DFT results

Formula & Space group & Case & Functional & Remark & Result \\
\hline
rearranged F-containing amorphous SiO$_{2}$ after adsorption of 1.4 HF/nm² & - & lateral cell area of 1.45 nm² & r2SCAN+rVV10 & a rebuilt layer, which a real surface needn't reach; one patch of a glass that a learned potential made & highest occupied level of the slab's upper half (relative to vacuum) -9.05 eV; lowest unoccupied level of the slab's upper half (relative to vacuum) -2.39 eV \\
gas-phase negative ion formation via e⁻ + TeO$_{2}$Br$_{2}$ → TeOBr$_{2}$ + O⁻ & - & - & PBE0-D3(BJ)//ωB97X-D3(BJ) & not checked against measurements & thermochemical threshold energy at 0 K 0.59 eV \\
amorphous InGaZnO4 & - & Ga atom (bonded to 4 O; 3.95 Å from the defect) at an O vacancy (charge 0; the missing O was bonded to 2 In, 1 Ga and 1 Zn; nearest metals Ga at 1.4 Å, In at 2.0 Å, Zn at 2.5 Å, In at 2.7 Å and Zn at 3.2 Å) & HSE06 on r2SCAN geometries & such values missed their lab check; a learned potential made the glass & quadrupole coupling C_Q of ⁷¹Ga 10.2 MHz \\
t-phase ZrO$_{2}$ (P42/nmc) with 12.5% Gd (cation-site basis) and 3.12% compensating O vacancies (O-site basis) & - & on a (001) polar-phase template at -2% epitaxial strain, in its own energetically favored orientation, one Zr$_{28}$Gd$_{4}$O$_{62}$ quasirandom configuration & LDA & the same calculation in r2SCAN+rVV10 missed its lab check & mean static permittivity (at fixed strain) 31.4; static permittivity normal to the film (at fixed strain, with its fourfold axis along the film's normal) 26.1; lowest principal static permittivity (at fixed strain) 26.1; middle principal static permittivity (at fixed strain) 32.8; highest principal static permittivity (at fixed strain) 35.3 \\
*CH$_{2}$C(CH)O → *CHC(CH)O + *H over Ru(10-15) & - & - & harmonic transition-state theory on RPBE//rev-vdW-DF2 & - & log10 of the forward rate constant in s⁻¹ (200 °C) 4.3; log10 of the forward rate constant in s⁻¹ (300 °C) 5.8; log10 of the forward rate constant in s⁻¹ (400 °C) 6.9; log10 of the backward rate constant in s⁻¹ (300 °C, per site at unit coverages) 6.8 \\
zinc-blende SiGe & F-43m & interstitial H next to interstitial O, an ordered alloy, charge +1, C1 symmetry, local vibrational mode: the 3rd highest of 5 found about its light atoms & r²SCAN & further local modes may be missing & isotope shift of the harmonic wavenumber (D in place of the defect's H) -31.3 cm-1; harmonic H/D wavenumber ratio (D in place of the defect's H) 1.043; isotope shift of the harmonic wavenumber (¹⁸O in place of ¹⁶O at the defect's O) -30.9 cm-1; isotope shift of the harmonic wavenumber (³⁰Si in place of ²⁸Si at a Si 1.72 Å from the defect's O) -5.9 cm-1 \\
gaseous TiCl(OMe)2 & - & name: chlorodimethoxotitanium & ωB97M-V//ωB97X-D3(BJ) & - & change in the cation's energy on relaxing from the neutral's geometry -0.33 eV \\
polar orthorhombic (Pca2_1) ZrO$_{2}$, Y on 6.25% of cation sites, Ti on 3.12% of cation sites, compensating O vacancies on 1.56% of O sites & - & zero external stress, random alloy modelled by one Zr$_{29}$Y$_{2}$TiO$_{63}$ SQS & HSE06 & not checked against measurements; uncertain, as one strain is very soft & Hill bulk modulus 81 GPa; Hill shear modulus 57 GPa \\